When the Gd_Ga defect in monoclinic gallium sesquioxide (octahedral Ga site, neutral charge state, defect concentration 1 × 10²⁰ cm⁻³) is calculated with HSE06 (partly with r²SCAN force constants) + T-matrix and Boltzmann transport (remark: the same calculation in r2SCAN missed its lab check; the longest shear waves are probably too slow), the average phonon-defect scattering rate at 1 THz is 0.64 ns⁻¹.

When the Au_i defect in cubic indium monophosphide (F-43m, cubic) (defects of charge +1 at 1 × 10²⁰ cm⁻³, no scattering by free electrons or holes) is calculated with PBEsol (partly with r²SCAN force constants) + T-matrix and Boltzmann transport (remark: the same calculation in r2SCAN missed its lab check on dopants that give free carriers; the defect's scattering is probably a little low; rough, as an atom is too loosely held to be harmonic), the average phonon-defect scattering rate at 0.5 THz is 0.43 ns⁻¹, the average phonon-defect scattering rate at 1 THz is 100 ns⁻¹, the average phonon-defect scattering rate at 1.5 THz is 85 ns⁻¹, the average phonon-defect scattering rate at 2 THz is 82 ns⁻¹ and the average phonon-defect scattering rate at 3 THz is 39 ns⁻¹.